Simulation summary

[hybrid DFT (HSE06)] trigonal MoSbF6 (P-3) (remark: not the ground state; doubtful: it includes the strain energy of another functional's geometry): energy relative to the R-3 order = 33.35 meV/atom
[DFT-LDA] CdHfO3 (R32), R3 order with 12% unlike pairs (remark: doubtful: it includes the strain energy of another functional's geometry): energy relative to the R-3 order = 172.0 meV/atom
[hybrid DFT (HSE06)] trigonal AgAuF6 (P3) (remark: doubtful: it includes the strain energy of another functional's geometry): energy relative to the R-3 order = 88.19 meV/atom
[MS0] trigonal NiAuF6 (P-3) (remark: doubtful: it includes the strain energy of another functional's geometry): energy relative to the R-3 order = -0.301 meV/atom
[HSE03] trigonal SnCdBr6 (P3) (remark: doubtful: it includes the strain energy of another functional's geometry): energy relative to the R-3 order = 18.43 meV/atom
[MS-B86bl] trigonal GeIrF6 (P-3) (remark: doubtful: it includes the strain energy of another functional's geometry): energy relative to the R-3 order = -104.0 meV/atom
[DFT (r2SCAN)] trigonal HfCdF6 (P-3) (remark: doubtful: it includes the strain energy of another functional's geometry): energy relative to the R-3 order = 142.9 meV/atom
[HSEsol] trigonal WTeO6 (P-3) (remark: doubtful: it includes the strain energy of another functional's geometry): energy relative to the R-3 order = 2.114 meV/atom
[hybrid DFT (HSE06)] rhombohedral In2CdSiO6 (R3), R3 chemical order, 65% hetero-pairs: energy relative to the R-3 order = -17.26 meV/atom
[DFT (PBEsol)] trigonal TlInF6 (P3): energy relative to the R-3 order = -0.966 meV/atom
[mBEEF] trigonal TiMgCl6 (P-3) (remark: doubtful: it includes the strain energy of another functional's geometry): energy relative to the R-3 order = -30.20 meV/atom